First-principles data

| Crystal | Symmetry | Functional | Shear modulus G [GPa] | Young's modulus E [GPa] |
|---|---|---|---|---|
| PdIBr | P41212 | r2SCAN | 9 | 20 |